Simulation summary

crystal, symmetry, case, functional, result
Mg6SSe5, "C2/m, no. 12", -, DFT (PBEsol), "hole eff. mass (directional harmonic avg.) 0.367 m0; Hill shear modulus 45.93 GPa; polycrystalline Young's modulus (Hill) 112.2 GPa; Poisson's ratio ν_H in the Hill approximation 0.222; longitudinal sound speed in the polycrystalline material 5.657 km/s; speed of sound (shear waves, polycrystal) 3.381 km/s"
MgLaIrSi2, I-4m2, "(100) surface, 6.2 Å film", DFT (PBEsol), electron work function 3.8 eV
MgSc6Ir5, C2/m, "Mn substituting for Ir (site 1 of 3), 1 in 10", DFT (r2SCAN), D(E) averaged from about 0.4 eV below to about 0.4 eV above E_F 0.504 states/eV per atom
SrPt4B, P6/mmm, "neutral Pt vacancy (13-fold site), 36-atom cell", r2SCAN+SOC, D(E) averaged from about 0.4 eV below to about 0.4 eV above E_F 0.460 states/eV per atom